Simulation summary

Compound, Symmetry, System, Functional, Result
orthorhombic AgCaGa2, Cmcm, -, r2SCAN, volume 20 Å³/atom
orthorhombic ZnPt(NH3)4(C2O4)2·4H2O, Immm, -, r²SCAN+rVV10, distance to the next valence band 0.14 eV
trigonal Se4Te2TiW2, P3m1, -, r²SCAN+rVV10, states at Fermi level with spin-orbit coupling 0.24 per eV per atom
tetragonal AlIr2TaY, I-4m2, -, r2SCAN, mean Bader basin volume (Y) 15.3 Å³; mean Bader basin volume (Ta) 15.2 Å³; mean Bader basin volume (Ir) 29.2 Å³; mean Bader basin volume (Al) 6.4 Å³
trigonal Al2O9PuSr3, P-3m1, -, r²SCAN shifted to the HSE06 gap, refractive index at long wavelengths 2.09; electronic permittivity 4.36; refractive index at 589 nm 2.21; birefringence at long wavelengths 0.022; birefringence at 589 nm 0.027; onset of direct absorption at 1 per μm 2.32 eV
orthorhombic BiGaSbSr2, Pmmn, 121Sb Mössbauer parameters, r²SCAN+rVV10, isomer shift against InSb (Sb) 1.05 mm/s; quadrupole coupling (Sb) -9.09 mm/s; field gradient Vzz (Sb) 20.7 ×10²¹ V/m²; field gradient's asymmetry (Sb) 0.39
Co6NiAs4, P-6m2, -, r2SCAN, resistivity times mean free path along worst axis 30.2 ×10⁻¹⁶ Ω m²; spin polarisation of current 22 %
monoclinic AcLa5N6, C2/m, -, r2SCAN, computed least direct gap 0.15 eV; computed band gap with spin-orbit coupling 0.00 eV